* In7Sn2 [P-31m], neutral In interstitial, 27-atom cell, In-rich: DFT-PBEsol formation energy 1.33 eV
* Mn6N [C2/m], neutral H_i center, 28-atom cell, Mn-rich growth conditions: DFT-r2SCAN (remark: doubtful: the cells may be in different spin or electronic states, so their differences needn't come from the stated change) formation energy 0.47 eV
* HfTa2Nb5N8 [P1], neutral N vacancy (site 2 of 8), 32-atom cell, from the pure elements: SCAN+rVV10 (remark: doubtful: it includes the strain energy of another functional's geometry) formation energy 3.23 eV
* ScYSe2 [R3m], neutral Va_Se center (site 2 of 2), vs. pure elements, 28 atoms/cell: DFT-HSE06 (remark: doubtful: it includes the strain energy of another functional's geometry) formation energy 4.83 eV
* La6ZrO12 [R-3], neutral O interstitial, 38-atom cell, from the pure elements: DFT-HSE06 (remark: doubtful: it includes the strain energy of another functional's geometry) formation energy -0.02 eV
* ZnRh2Hf [Fm-3m], neutral Rh_Hf center, vs. pure elements, 32 atoms/cell: DFT-PBEsol formation energy 3.05 eV
* ZnPt6W [P4/mmm], neutral Va_Pt center (next to 8 Pt, 2 W and 2 Zn), vs. pure elements, 32 atoms/cell: DFT (LDA) (remark: doubtful: it includes the strain energy of another functional's geometry) formation energy 2.42 eV
* Hf3Sr2BaO9 [P4/mmm], neutral Sr_i center, vs. pure elements, 30 atoms/cell: DFT-PBEsol formation energy 6.51 eV
* GaIn5Sb6 [P2], neutral Va_Sb center (next to 1 Ga and 3 In), vs. pure elements, 24 atoms/cell: DFT (LDA) (remark: doubtful: it includes the strain energy of another functional's geometry) formation energy 2.68 eV
* ReTa3Se8 [Imm2], neutral Re_Ta center (site 2 of 2), vs. pure elements, 24 atoms/cell: DFT (LDA) (remark: doubtful: it includes the strain energy of another functional's geometry) formation energy 0.85 eV
* Al2Ga4P5As [P3m1], neutral Va_Ga center (site 1 of 4), vs. pure elements, 36 atoms/cell: DFT (LDA) (remark: doubtful: it includes the strain energy of another functional's geometry) formation energy 4.35 eV
* InNi4Y [F-43m], neutral Va_Ni center, vs. pure elements, 24 atoms/cell: PET-OMat-S (machine-learned potential) formation energy 1.46 eV
* Sn3TaS2Se6 [P3m1], neutral S_Se center (site 5 of 6), vs. pure elements, 36 atoms/cell: PET-MAD-S 1.6 (machine-learned potential) (remark: doubtful: it includes the strain energy of another functional's geometry) formation energy -0.24 eV
* PtIrCaSi2 [P4/nmm], neutral Va_Ca center, vs. pure elements, 30 atoms/cell: DFT-r2SCAN formation energy 3.70 eV
* Zn5Au6Mg [C2/m], neutral Va_Zn center (site 2 of 3), vs. pure elements, 24 atoms/cell: DFT-PBEsol formation energy 0.67 eV
* La3InSn3 [P-1], neutral In vacancy, 28-atom cell, from the pure elements: DFT-HSE06 (remark: doubtful: it includes the strain energy of another functional's geometry) formation energy 1.09 eV
* Ga3In3PAs5 [Pm], neutral Va_Ga center (site 1 of 3), vs. pure elements, 24 atoms/cell: PET-OMat-S (machine-learned potential) formation energy 3.06 eV
* MoWSe3Te [Pmm2], neutral Se_i center, vs. pure elements, 24 atoms/cell: MACE-MPA-0 (machine-learned potential) (remark: doubtful: it includes the strain energy of another functional's geometry) formation energy 2.58 eV
* Bi2LaLi2Na [C2/m], neutral Va_Li center, vs. pure elements, 24 atoms/cell: DFT-PBEsol formation energy 1.30 eV
* Fe2Mg [Fd-3m], neutral Va_Mg center, 24-atom cell, Mg-rich growth conditions: SevenNet-l3i5 (machine-learned potential) formation energy 1.49 eV
* ordered Zr0.75Ti0.25N [P-1], neutral Zr_Ti center, vs. pure elements, 32 atoms/cell: BEEF-vdW (remark: doubtful: it includes the strain energy of another functional's geometry) formation energy -0.13 eV
* Bi2In2Se5 [P-3m1], neutral Va_Se center (next to 6 In), vs. pure elements, 36 atoms/cell: r2SCAN+D3(BJ) (remark: doubtful) formation energy 1.61 eV
* Al3Ti2Hf2 [Cmmm], neutral Hf_Ti center, vs. pure elements, 28 atoms/cell: DFT-HSE06 (remark: doubtful: it includes the strain energy of another functional's geometry) formation energy 0.05 eV
* Ta3As [P1], neutral Va_As center, 32-atom cell, As-rich growth conditions: DFT-PBEsol formation energy 3.49 eV